Calculated properties

Formula	Symmetry	System	Method	Remark	Result
conversion of [Sn(H2PO4)(OH)3(H2O)2] to [Sn(H2PO4)2(OH)2(H2O)2] in water with uptake of H3PO4 and release of H2O	-	ligand, in any protonation state: phosphate	PBE0-D3(BJ)/SMD//B3LYP-D4 with no outer waters	not checked against measurements, and ωB97M-V/SMD's mean absolute error on binding constants is 9.3 log units	log10 of the equilibrium constant at 25 °C 9.5
unsupported 8-cation-layer (101) slab cleaved from ferroelectric o-Hf0.5Zr0.5O2 (Pca21)	-	polarization along c, alternating Hf/Zr cation planes, 37 Å² surface cell with 3 O added per face in a peroxo configuration	one-shot HSE06 on r2SCAN+rVV10 orbitals and geometries	not checked against measurements; the k-mesh can miss a band edge	ionisation energy (polarization's positive face) 6.35 eV; ionisation energy (polarization's negative face) 8.26 eV; electron affinity (polarization's positive face) 2.98 eV; electron affinity (polarization's negative face) 4.89 eV; calculated band gap (counting any surface states) 3.37 eV
HCOOH(ads) → HCO(ads) + OH(ads) on Mo(321) at an acac precoverage of 1.8 nm⁻²	-	1.67 nm² cell, acac: acetylacetonate	rev-vdW-DF2	not checked against measurements; the layer has a lower arrangement that the search missed	reaction energy (each species adsorbed separately) -1.82 eV
hexagonal GaN	-	In_Ga–v_Ga, net spin moment: 2 μB for charge +1, 3 μB for charge 0	HISS	the same atoms are lower as another defect; may be a broken-symmetry spin state; the spin is unsure	mass-weighted displacement ΔQ between the charge states (+1/0) 2.19 amu^½ Å; largest displacement of an atom between the charge states (+1/0) 0.22 Å
atomic H adsorbed on Ru(0001) precovered with 1.9 (MeCp) per nm²	-	1.59 nm² surface supercell	RPBE//rev-vdW-DF2	the same calculation in rev-vdW-DF2 missed its lab check on clean surfaces; the clean surface's cell may differ in width	change in adsorption energy from the clean surface (positive if weaker) 0.01 eV
transfer of one iodine atom from SiH2I2* to the surface, leaving SiH2I*, on Ni/Si-terminated NiSi(111) at an initial coverage of 7.8 Ni* per nm²	-	1.16 nm² surface supercell	r2SCAN+rVV10//rev-vdW-DF2	not checked against measurements; the surface itself rearranges; an adsorbate has partly split; an adsorbed state may be short-lived; it may split as it lands; a bond is so stretched that an adsorbate may be little more than its pieces	reaction energy (each species adsorbed separately) -0.38 eV
diamond-cubic Ge	-	Zn_i center, at the measured lattice, charge +1, spin 1/2, about Td symmetry, nucleus: Ge with 4 Ge at 2.45 to 2.51 Å and 1 Zn at 2.57 Å, 2.57 Å from the atom with the most spin, mean of 4 alike	DD-PBE0 on HSE06 geometries	probably depends on the cell's size	net spin on the atom (in its Voronoi cell) 0.020 electrons
the reaction SiH2I2* → SiHI2* + H* on Si-terminated IrSi(011) (axes b < a < c) precovered with 19.1 Ir per nm²	-	1.57 nm² cell	harmonic transition-state theory on RPBE//rev-vdW-DF2	it may split as it lands; the saddle has no imaginary mode on a rigid slab; the surface itself rearranges	log10 of the forward rate constant in s⁻¹ (200 °C) 10.3; log10 of the forward rate constant in s⁻¹ (300 °C) 10.6; log10 of the forward rate constant in s⁻¹ (400 °C) 10.9
Cl adsorbed on clean Ir(100), coverage 6.8 nm⁻²	-	removal of one surface atom as IrCl3(g), surface unit cell of 1.18 nm²	rev-vdW-DF2//r2SCAN+rVV10	not checked against measurements; an upper bound	removal energy (at the easiest site found, with any ligands taken from the surface) 7.58 eV
α-cristobalite SiO2(101) surface with 4.9 single silanol groups per nm²	-	O atom (in C6H18N3O3Zr; bonded to O and C; accepting an H bond from O) of the adsorbed product of the step O-Zr(NMe2)3* + O3 → O-Zr(NMe2)2(NMeCH2-OOOH)* (earlier: Zr(NMe2)4 binds at O-H and loses NMe2 as HNMe2), areal coverage of 0.61 per square nanometer	r2SCAN ΔSCF on r2SCAN+rVV10 geometries	not checked against measurements; the product may have lower forms	initial-state part of the O 1s shift (relative to O bonded to O in gaseous O3) -0.76 eV
gaseous AcOH	-	name: acetic acid	binary-encounter-Bethe (BEB) theory on G0W0 levels//ωB97X-D3(BJ)	not checked against measurements	electron energy at the peak of the ionization cross section 89 eV
pristine cobalt (0001) substrate	-	C atom (bonded to O and 2 C, and to Co of the surface) of intact adsorbed acetone, areal coverage of 1.19 per square nanometer	r2SCAN on r2SCAN+rVV10 geometries	-	Bader charge of C (ground state) 0.47 e; Bader charge of C (with the core hole, counting its charge) -0.52 e; adsorbate's gain of Bader electrons with the core hole (which overstates the charge transfer) 0.96
wurtzite CdS (P63mc) with Br on 1.39% of the S sites (2.8×10²⁰ cm⁻³)	-	periodic array of neutral dopants, at the undoped r2SCAN+rVV10 lattice, no spin-orbit coupling	TASK on r2SCAN geometries	not checked against measurements	shift on doping of the lowest level into which the valence band edge splits -0.254 eV; spectral weight of the lowest level into which the valence band edge splits 8 %; shift on doping of the second-lowest level into which the valence band edge splits 0.005 eV; spectral weight of the second-lowest level into which the valence band edge splits 90 %
reaction Mo(C6H6)2* → Mo(C6H6)* + C6H6* on Si-terminated tetragonal MoSi2(112) precovered with 15.7 Si per nm²	-	1.65 nm² surface supercell	RPBE//rev-vdW-DF2	the search may have missed a lower arrangement of the layer; the layer is metastable; the path may rise further; only an estimate, as no saddle converged	activation barrier from the adsorbed reactant 0.76 eV; energy of the transition state relative to the gas-phase reactant 0.69 eV
product complex of the gas-phase silylation Cu(dmap)2 + Si2H6 → Cu(SiH3)(dmap) + SiH3OCH(CH2N(CH3)2)(CH3)	-	doublet; dmap: 1-dimethylamino-2-propoxide	r2SCAN-D4//ωB97X-D3(BJ)	not checked against measurements	enthalpy at 298 K relative to the separated reactants -58.7 kJ/mol
amorphous In-Ga oxide (In:Ga = 2:1)	-	In atom (bonded to 5 O and 1 H; to 6 O without the defect; 2.12 Å from the defect) at an O vacancy holding one H (charge +1; as H on metal; the missing O was bonded to 2 In and 2 Ga; nearest metals In at 1.9 Å, Ga at 2.0 Å, In at 2.1 Å, Ga at 2.9 Å and Ga at 3.6 Å)	LAK on r2SCAN geometries	such values missed their lab check, which had only other elements; a learned potential made the glass; includes a lasting rearrangement of the glass	quadrupole coupling C_Q of ¹¹⁵In 278 MHz
wurtzite GaN with 8.33% Ca and 4.17% Nb on the cation sublattice	-	cell and ions relaxed to zero stress, single Ga42Ca4Nb2N48 SQS cell	DFT-r2SCAN	not checked against measurements	static permittivity perpendicular to c (at fixed strain) 10.46; static permittivity along c (at fixed strain) 11.70
o-HfO2	Pca2_1	Y_Hf–v_O, charge +2, spin 1/2, on the O site with 3 Hf at a mean 2.10 Å, about C1 symmetry, nucleus: Hf with 7 O at 2.05 to 2.21 Å, 2.13 Å from the atom with the most spin	DD-PBE0 on HSE06 geometries	the electron may be partly the host's own; the isotropic part lacks core polarization	isotropic ¹⁷⁷Hf hyperfine coupling a -21.7 MHz; axial ¹⁷⁷Hf hyperfine coupling b (A∥ = a + 2b) 0.69 MHz
gaseous CoCp(vtms)	-	name: (cyclopentadienyl)(vinyltrimethylsilane)cobalt	binary-encounter-Bethe (BEB) theory on Hartree-Fock orbitals with an ωB97M-V threshold	not checked against measurements	electron-impact ionization rate coefficient (Maxwellian electrons, kT = 2 eV) 1.1e-15 m³/s; electron-impact ionization rate coefficient (Maxwellian electrons, kT = 3 eV) 7e-15 m³/s; electron-impact ionization rate coefficient (Maxwellian electrons, kT = 5 eV) 4.1e-14 m³/s; electron-impact ionization rate coefficient (Maxwellian electrons, kT = 10 eV) 2e-13 m³/s
Ni(CH2CHCH2)2 adsorbed on the Ni-precovered (22.4 nm⁻²), Al/Ni-terminated (110) surface of NiAl	-	0.94 nm² surface supercell	r2SCAN+rVV10//rev-vdW-DF2	the same calculation in rev-vdW-DF2 missed its lab check on clean surfaces; the surface itself rearranges; may include the slab's own magnetism; the layer rearranges into a higher form than its reference, and a lower one may exist; an adsorbed state may be short-lived; it binds differently on the clean surface	change in adsorption energy from the clean surface (positive if weaker) -2.49 eV
surface reaction CHCHCCHCCHCH* → CHCHCCHC* + C2H2* on η2 CuAl(001) (Al/Cu termination, b < c < a setting)	-	-	RPBE//rev-vdW-DF2	-	activation barrier from the adsorbed reactant 2.31 eV
amorphous Ni50Zr50 with one added Na atom	-	relaxed from the largest voids, site-averaged	DFT-r2SCAN	this method missed its lab check; a learned potential made the glass; other atoms move most in some hops; single hops understate the barrier to diffusion	barrier of the easiest single hop 1.01 eV
thermal ALD of Ni2Al3 on Al-terminated Ni2Al3(10-11) from NiCp2, then AlI3, then H2	-	doses: 10 Pa for 2 s then 100 Pa for 10 s then 100 Pa for 10 s, with 5 s purges	a mean-field microkinetic model on RPBE//rev-vdW-DF2 (worse than guessing on published processes)	this model missed its lab check; the model has no sink for the precursor's carbon, so any that stays limits growth; no growth of Ni2Al3; that may be false, as this functional puts deposition too far uphill; the amount may depend on the film's assumed reach	net Al growth per cycle (200 °C) -0.028 atoms/nm²; net Ni growth per cycle (200 °C) -0.0084 atoms/nm²
monoclinic ZrO2	P2_1/c	Ni_Zr center, net spin moment: 2 μB for charge 0, 1 μB for charge -1	DD-r2SCAN	the same atoms are lower as another defect; the host also self-traps holes; from an extrapolated curve; such barriers missed their lab check, and real ones can be far lower	classical capture barrier from the configuration-coordinate curves (hole capture at charge -1) 0.00 eV; Marcus capture barrier (hole capture at charge -1) 0.00 eV